Simulation summary

Task: estimate the LAK on r²SCAN geometries result for an O atom (bonded to 2 In and 2 Zn at 2.07 to 2.19 Å) in amorphous InGaZnO4 generated with a cooling rate of 270 K/ps (quenched structure 2, no defects) (remark: such values missed their lab check; a learned potential made the glass).
Answer: ¹⁷O C_Q 3.09 MHz

Q: What does r²SCAN ΔSCF on r²SCAN+rVV10 geometries give for an O atom (in C12H29HfO4; bonded to H, C and Hf; donating an H bond to O) of reacted Hf(OiPr)4 (turned into C12H29HfO4 (with H from the slab, on O)) on α-cristobalite SiO2(101) surface with 4.9 single silanol groups per nm² (at a coverage of 0.61/nm²) (remark: not checked against measurements; other products may be lower)?
A: The core-level O 1s binding-energy shift (relative to O bonded to C and Hf in gaseous Hf(OiPr)4) is 2.02 eV, the initial-state part of the O 1s shift (relative to O bonded to C and Hf in gaseous Hf(OiPr)4) is 1.99 eV and the final-state (screening) part of the O 1s shift (relative to O bonded to C and Hf in gaseous Hf(OiPr)4) is 0.03 eV.